transition-state theory on optB88-vdW//r2SCAN+rVV10 predicts that the reaction O-H* + ZrCp(NMe2)3 → O-Zr(C5H5)(NMe2)2* + HNMe2 (ZrCp(NMe2)3 = (cyclopentadienyl)tris(dimethylamido)zirconium) at a full inhibitor layer of (dimethylamino)trimethylsilane (bound by SiMe3(NMe2) + H* → SiC3H9* + C2H7N; 2.5 per nm²), less one molecule per cell, on a-HfO2 with a surface OH coverage of 6.7 per nm² (1.19 nm² cell, gas at 10 Pa) (remark: not checked against measurements; a higher saddle may lie on the way; an unconfirmed saddle; one patch of a glass that a learned potential made; the separated products may be too high; with estimated vibrations) has a log10 of the net rate per site in s⁻¹ at 150 °C, ignoring competing reactions of 0.0, a log10 of the net rate per site in s⁻¹ at 250 °C, ignoring competing reactions of -0.3 and a log10 of the net rate per site in s⁻¹ at 350 °C, ignoring competing reactions of -1.2.